DFT results

tungsten at the Σ7 (21-30)[0001] symmetric tilt grain boundary in hcp ruthenium, X_Ru substitutional at the GB, distance to GB plane 1.1 Å, one X atom per 0.61 nm²
functional: DFT-r2SCAN
remark: this method missed its lab check
segregation energy ΔE_seg from a bulk Ru substitutional site (negative if bound): -0.18 eV